formula & space group & case & functional & remark & result \\
\hline
SrAgZnSi2 & I-4m2 & (100) surface, 8.5 Å film & DFT (PBEsol) & - & density of states within about 0.2 eV of the Fermi energy 0.372 states/eV per atom \\
Ti2In5 & - & (100)-oriented film, slab thickness of about 10 Å & DFT (r2SCAN) & doubtful: the cells may be in different spin or electronic states, so their differences needn't come from the stated change & density of states within about 0.2 eV of the Fermi energy 0.830 states/eV per atom \\
Mg4Sn3 (110) surface & Immm & 7.9 Å thick film & r2SCAN+D3(BJ) & doubtful & density of states within about 0.2 eV of the Fermi energy 0.460 states/eV per atom \\
Ag4Al (110) surface & I4/m & 4.5 Å thick film & DFT (LDA) & doubtful & density of states within about 0.2 eV of the Fermi energy 0.309 states/eV per atom \\
BaNi2Si & - & (100)-oriented film, ca. 10 Å thick, outermost barium exchanged for strontium & DFT (r2SCAN) & - & density of states within about 0.2 eV of the Fermi energy 0.525 states/eV per atom \\
ZrAsS & Immm & - & DFT (PBEsol) & - & density of states within about 0.2 eV of the Fermi energy 0.182 states/eV per atom; polycrystalline shear modulus in the Voigt-Reuss-Hill approximation 72.06 GPa; Young's modulus E in the Hill approximation 177.8 GPa; polycrystalline Poisson's ratio ν (Hill average) 0.234; aggregate compressional wave velocity VP 5.932 km s⁻¹; speed of sound (shear waves, polycrystal) 3.497 km s⁻¹ \\
ScPt2Zn (11-20) surface & P63/mmc & 10.6 Å thick film & DFT (r2SCAN) & - & density of states within about 0.2 eV of the Fermi energy 0.451 states/eV per atom \\
Zr2ZnIn (100) surface & I4/mmm & 4.3 Å thick film & r2SCAN+SOC & - & density of states within about 0.2 eV of the Fermi energy 1.704 states/eV per atom \\
CaPt2 (10-10) surface & P63/mmc & 13.9 Å thick film & DFT (PBEsol) & - & density of states within about 0.2 eV of the Fermi energy 0.624 states/eV per atom \\
Ru3RhAl4 (110) surface & P4/mmm & 6.3 Å thick film & SOGGA & - & density of states within about 0.2 eV of the Fermi energy 0.872 states/eV per atom \\
Pd5Ni (110) surface & P4/mmm & 7.7 Å thick film & DFT (LDA) & - & density of states within about 0.2 eV of the Fermi energy 1.930 states/eV per atom; spin polarization near the Fermi level -35.03 %; largest on-site spin moment 0.882 Bohr magnetons \\
MgZr2Au3 & - & (101)-oriented film, t_film ≈ 12 Å, surface ∥ parent {301}_tet, Ag replacing the outermost Au & vdW-DF-C09 & - & density of states within about 0.2 eV of the Fermi energy 0.770 states/eV per atom \\
Ba2Al & P-62m & - & DFT (r2SCAN) & - & density of states within about 0.2 eV of the Fermi energy 1.198 states/eV per atom \\
BaPtZnIn & R3m & - & HISS+SOC & - & density of states within about 0.2 eV of the Fermi energy 0.358 states/eV per atom; mean carrier speed at the Fermi energy 6.014 10⁵ m/s \\
uranium trisilicide (USi3) & Pm-3m & (311) face, 12.0 Å thick film & N12 & - & density of states within about 0.2 eV of the Fermi energy 1.266 states/eV per atom \\
TiNiZnIn & F-43m & - & DFT (LDA) & - & density of states within about 0.2 eV of the Fermi energy 0.545 states/eV per atom; mean carrier speed at the Fermi energy 3.743 10⁵ m/s \\
YMnC2 & P63/mmc & (11-20) surface, 8.4 Å film & DFT (r2SCAN) & - & density of states within about 0.2 eV of the Fermi energy 0.339 states/eV per atom; spin polarization near the Fermi level -16.17 %; largest on-site spin moment 2.829 Bohr magnetons \\
Co2AgSn4 & R-3m & - & BEEF-vdW & - & density of states within about 0.2 eV of the Fermi energy 0.547 states/eV per atom \\
SrRuSi3 & I4mm & - & r2SCAN+SOC & - & density of states within about 0.2 eV of the Fermi energy 0.445 states/eV per atom \\
Ca2Pd3Sb2 (100) surface & C2/m & 9.9 Å thick film & r2SCAN+SOC & - & density of states within about 0.2 eV of the Fermi energy 0.479 states/eV per atom \\
MgPtIn & - & (110) film, about 11 Å thick, with Ga for the outermost In & DFT (PBEsol) & - & density of states within about 0.2 eV of the Fermi energy 0.481 states/eV per atom \\
paramontroseite vanadium dioxide (100) surface & Pnma & 9.3 Å thick film & DFT (r2SCAN) & - & density of states within about 0.2 eV of the Fermi energy 0.303 states/eV per atom; spin polarization near the Fermi level 100 %; largest on-site spin moment 1.065 Bohr magnetons \\
PrCd2 & - & (10-10)-oriented film, ca. 9 Å thick, outermost cadmium exchanged for lead & DFT (LDA) & - & density of states within about 0.2 eV of the Fermi energy 3.149 states/eV per atom; spin polarization near the Fermi level 85.37 %; largest on-site spin moment 2.267 Bohr magnetons \\
MoPt3Pd3 & - & (0001) film, about 9 Å thick (on the ordered crystal's own axes), with Cu for the outermost Pd & DFT (r2SCAN) & - & density of states within about 0.2 eV of the Fermi energy 0.794 states/eV per atom \\
Pt4ZnAl3 (100) surface & I4/mmm & 6.0 Å thick film & DFT (r2SCAN) & - & density of states within about 0.2 eV of the Fermi energy 0.349 states/eV per atom \\
BaNi2SnSb & P4/nmm & - & hybrid DFT (HSE06) & doubtful & density of states within about 0.2 eV of the Fermi energy 0.412 states/eV per atom \\
Co4AgAl5 (110) surface & P4/mmm & 6.0 Å thick film & DFT (LDA) & - & density of states within about 0.2 eV of the Fermi energy 0.812 states/eV per atom \\
Co2PtCu2 & Immm & - & hybrid DFT (HSE06) & doubtful: the cells may be in different spin or electronic states, so their differences needn't come from the stated change & density of states within about 0.2 eV of the Fermi energy 0.290 states/eV per atom; spin polarization near the Fermi level -27.40 %; largest on-site spin moment 2.246 Bohr magnetons \\
Co2Si3 (0001) surface & P-3m1 & 9.3 Å thick film & PBEsol+SOC & doubtful: a missing or small moment may come from starting with too little spin, or none & density of states within about 0.2 eV of the Fermi energy 0.690 states/eV per atom \\
Sc2Pd2Ge & C2/c & - & DFT (r2SCAN) & - & density of states within about 0.2 eV of the Fermi energy 0.450 states/eV per atom \\
BaCaZn & I4mm & - & DFT (r2SCAN) & - & density of states within about 0.2 eV of the Fermi energy 0.983 states/eV per atom; mean carrier speed at the Fermi energy 3.576 10⁵ m/s \\
TaMoB & - & (001)-oriented film, ≈8-Å-thick layer with the outermost Mo substituted by W, indices in the ordered crystal's lattice basis & DFT (r2SCAN) & - & density of states within about 0.2 eV of the Fermi energy 0.651 states/eV per atom \\